At the DFT-PBE level, a neutral Sn vacancy defect (Vac_Sn) (next to 4 Sn) in ordered Ge0.4Sn0.6 (C2/m, monoclinic) (30-atom cell, Sn-rich) shows an energy of formation of 1.23 eV.
At the DFT (LDA) level, a neutral Ga vacancy defect (Vac_Ga) (site 2 of 2) in 3R-gallium selenide (under -1.5% of biaxial strain in the (0001) plane, 28-atom cell, Se-rich) (remark: doubtful: it includes the strain energy of another functional's geometry) shows an energy of formation of 1.35 eV.
According to SevenNet-0 (machine-learned potential), a neutral O interstitial (O_i) in hexagonal germanium dioxide (27-atom cell, O-rich) has an energy of formation of 2.04 eV.
According to r2SCAN+D3(BJ), a neutral Ga-on-Te antisite defect (Ga_Te) in Ga4TeSe2S (P3m1, trigonal) (32-atom cell, from the pure elements) (remark: doubtful: it includes the strain energy of another functional's geometry) has an energy of formation of 2.71 eV.
At the DFT-r2SCAN level, a neutral Se vacancy defect (Vac_Se) in rhombohedral germanium selenide (R3m, rhombohedral) (32-atom cell, Ge-rich) (remark: doubtful: it includes the strain energy of another functional's geometry) shows an energy of formation of 1.62 eV.
At the DFT-PBE level, a neutral Cu-on-Ca antisite in HgBa2Ca2Cu3O8 (P4/mmm) (32-atom cell, from the pure elements) (remark: doubtful) shows an energy of formation of 6.65 eV.
According to PET-MAD-S 1.6 (machine-learned potential), a neutral Cs vacancy defect (Vac_Cs) in Cs2Rb (Fmmm, orthorhombic) (27-atom cell, Rb-rich) (remark: doubtful: it relaxed to a cell whose proportions differ from the given one's by over 8%) has an energy of formation of 0.21 eV.
According to SevenNet-l3i5 (machine-learned potential), a neutral N vacancy defect (Vac_N) (next to 4 In and 2 Y) in Y2InN3 (I4/mmm, tetragonal) (30-atom cell, from the pure elements) has an energy of formation of 0.37 eV.